Simulation summary

Formula  Case  Functional  Remark  E(0/-1) − E_V in terms of the 4H-SiC valence band edge [eV]
interstitial H near SiO2 on the (0001) and (000-1) faces of 4H-SiC  1.6 Å into the amorphous SiO2 from interface 1, the Si face, (0001), of 4H-SiC against SiO2, bonded to 1 O at charge +1, bonded to 1 Si at charge -1  TASK  one site in one model; a metastable level in HSE06; the H stays a proton, with its electrons on the stack's own atoms; its depth differs with its charge; the same calculation in HSE06 missed its lab check  1.00